Calculated properties

Compound  Space group  Functional  Remark  Calculated VBM–CBM gap [eV]
monoclinic Ti₃SnO₇  P2₁, #4  DFT-HSE06  -  2.44
double perovskite LiLa₂RuO₆  -  DFT-HSE06  -  2.55
cubic Th₄Ru₇Ge₆  Im3̄m, #229  DFT-r2SCAN  -  0.00
triclinic Zn₁₅Hf₁₆RuO₄₈  P1, #1  DFT-HSE06  -  3.42
monoclinic La₂ZnNiO₆  P2₁/c, #14  DFT-HSE06  -  2.20
Y3Ni6Zn2  Im-3m  r2SCAN+rVV10  -  0.00
CuMg15S16  I4/mmm  r2SCANh  -  1.54
orthorhombic BiAsSe₃  Pnma, #62  HSE06+D3  -  1.06
tetragonal PmAlSi  I4₁md, #109  DFT-r2SCAN  4f levels left out  0.00
monoclinic LaGaSe₂  Pm, #6  DFT-HSE06  -  0.94
cubic Cd₄TeSe₃  P4̄3m, #215  DFT-HSE06  -  1.40
cubic Rb₂Ca₂(SO₄)₃  P2₁3, #198  DFT-r2SCAN  -  6.22